{"compound": "Co2 Ru1 Ta1(100) slab", "space_group": "I4/mmm, #139", "system": "film thickness 7.4 Å", "method": "HISS", "remark": "doubtful: it includes the strain energy of another functional's geometry", "specific surface energy [J/m^2]": 3.41}
{"compound": "SrO2", "space_group": "Cmcm", "system": "(100) surface, 12.9 Å film", "method": "EV93", "computed lowest direct bandgap [eV]": 1.978}